Computed values

Be₂CaN₂ (space group I4/mcm), temperature: 300 by r2SCAN → c-axis lattice thermal conductivity at room temperature from the Boltzmann transport equation with r2SCAN 8.09 W/(m·K)
MoO₄Tl (space group P3̄) by r2SCAN → calculated density 5.45 g/cc, E_hull (compound itself excluded from the hull) 20 meV per atom, cohesive energy 4.87 eV per atom
AuLi₂TaTe₄ (space group Pma2) by r2SCAN → largest principal value of the r2SCAN BTE lattice thermal conductivity tensor at room temperature 1.13 W/(m·K)
CdBe5Se6 (space group P31m), carriers: holes by a model fitted to full electron-phonon transport (PBEsol, on bands fitted to HSE06's, with spin-orbit coupling) → highest direction-averaged hole power factor (PF), modeled by a fit to full matrix elements 7.9 μW/(cm K²)
CsInRbSb₂ (space group Pnma) by HSE06 → calculated direct band gap 1.28 eV
As₂Mg₃SSeSn (space group Pmm2), temperature: 300 by Boltzmann equation in PET-MAD, on a structure that the potential relaxed and DFT didn't → wave-like tunneling fraction of κL at room temperature from the Boltzmann transport equation with a machine learning potential 0.54 %, four-phonon scattering fraction for heat-carrying phonons at room temperature (BTE, MLIP) 8.5 %, MLIP-BTE mean free path Λ50 at 50% thermal conductivity accumulation at room temperature 97.0 nm, MLIP lattice thermal conductivity in the a direction at room temperature from the phonon BTE 17.80 W/(m·K), phononic thermal conductivity κph parallel to the crystallographic b axis at room temperature from the BTE with a machine learning potential (MLP) 16.41 W/(m·K), κL along c at room temperature (MLIP-BTE) 7.77 W/(m·K)
Cl₂Li₂S₂Sn (space group R3̄m) by r2SCAN → formation enthalpy -1.34 eV per atom
GaO (space group Aea2) by r2SCAN → r2SCAN high-frequency relative permittivity 4.18